Simulation summary

We ran DFT (PBEsol) on the band of the Si-O stretch of OH bonded to Si (one mode per cell) at the reacting site after the step O-H* + Ir(EtCp)(cod) → O-Ir(cod)* + EtCpH (cod = 1,5-cyclooctadiene) on α-cristobalite SiO2(101) surface with 4.9 single silanol groups per nm² (slab model with a cell area of 1.6 nm²) (remark: such values missed their lab check in r2SCAN+rVV10; another conformer than in r2SCAN+rVV10; the product may have lower forms) and found that its harmonic wavenumber is 906 1/cm.